Calculated properties

According to r2SCAN+rVV10, a Xe atom (bonded to 2 F) of intact adsorbed XeF2 on Al₂O₃(0001) (α phase, clean surface) (coverage 0.73 per nm²) (remark: at best metastable, as a reacted form is lower) has a shortest bond length Xe-F of 1.95 Å, a longest bond length Xe-F of 2.24 Å and a height above the adsorbate-free surface's top heavy atom of 2.5 Å. At the r2SCAN+rVV10 level, a Xe atom (bonded to 2 F) of intact adsorbed XeF2 on dehydrated a-SiO₂ surface carrying free OH groups (1.4 per nm²) alongside strained, exposed Si atoms (coverage 0.69 per nm²) (remark: one small patch, and a learned potential made the glass; the surface is metastable, as it has a lower form; at best metastable, as a reacted form is lower) shows a shortest bond length Xe-F of 1.93 Å, a longest bond length Xe-F of 2.20 Å and a height above the adsorbate-free surface's top heavy atom of 0.2 Å.